Simulation summary

Q: What does derived from r2SCAN and from AFQMC on cohesion (with the RPA's size correction) give for chalcopyrite BeGeP2?
A: The AFQMC cohesive energy density is 0.2293 eV/Å³.

Q: What does r2SCAN+rVV10 give for triclinic Sb8Se9S3 (space group P-1, #2)?
A: The G-modulus is 14 GPa and the tensile modulus is 35 GPa.

Q: What does r2SCAN give for Cu (space group Fm-3m) (no spin)?
A: The B0 is 164 GPa.
In experiments on Cu (fcc, Fm-3m), the bulk modulus is 140 GPa.

Q: What does r2SCAN give for cubic ScNi4Au (space group F-43m, #216)?
A: The mass density is 10.23 g/cc, the signed distance to the hull of all other phases (positive above) is -18 meV per atom, the cohesive energy is 4.72 eV/atom and the density of states at the Fermi level is 0.85 per eV per atom.